Q: What does r2SCAN0 give for ordered Ba0.25Sr0.75S in P4/mmm (at a pressure of 2 GPa)?
A: The calculated smallest direct gap is 4.137 eV.